With rev-vdW-DF2//r2SCAN+rVV10, we obtain for the etch step *Hf + *OH + HF(g) → *Hf-F + H2O(g) (HF turning OH into H2O) on amorphous HfO2 with an OH coverage of 6.7 nm⁻² (1.19 nm² supercell) (remark: not checked against measurements; a better way to the gas may need less; one patch of a glass that a learned potential made; other bonds change too) an overall barrier (largest rise from any state to a later one, desorption included) of 0.83 eV.